{"compound": "CaPdCoP2", "space_group": "No. 22", "method": "r2SCAN", "volume per atom [A^3/atom]": 15.5}
{"compound": "Ga4PAs2Sb", "space_group": "No. 82", "method": "GFN1-xTB (tight binding)", "remark": "without LO-TO splitting", "top zone-centre optical mode [cm⁻¹]": 292}
{"compound": "V2AlC MAX phase", "method": "HSE06", "electronic density of states near the Fermi level (within about 0.2 eV) [states/eV per atom]": 0.430}
{"compound": "MgAuZn2", "space_group": "No. 119", "method": "PET-OMat-S (machine-learned potential)", "lowest zone-center optical phonon frequency (negative if imaginary) [cm⁻¹]": 94.79}
{"compound": "La3N2S", "space_group": "No. 164", "method": "r2SCAN", "lattice parameter along the a axis [Å]": 3.832, "lattice constant c [Å]": 9.791, "calculated density [g/cm3]": 6.357, "average distance from each atom to its closest neighbor [Å]": 2.667}
{"compound": "YNiCdSi2", "space_group": "No. 119", "system": "on the lattice of YNiZnSi2", "method": "r2SCAN", "electronic density of states near the Fermi level (within about 0.2 eV) [states/eV per atom]": 0.214}
{"compound": "InGaAl3N5", "space_group": "R3m", "system": "-1.5% biaxial strain in the (0001) plane", "method": "PBEsol", "E_strained − E_unstrained [meV atom⁻¹]": 7.024, "mean in-plane normal stress in the tension-positive convention [GPa]": -6.459}
{"compound": "Ga5P4Sb", "space_group": "R3m", "system": "at 4.5 GPa", "method": "SG4", "lowest zone-center optical phonon frequency (negative if imaginary) [cm⁻¹]": 33.89}